Simulation summary

Crystal & Symmetry & Functional & Computed energy band gap [eV] \\
\hline
Li$_2$CdZnF$_6$ & R3, no. 146 & DFT (r2SCAN) & 4.68 \\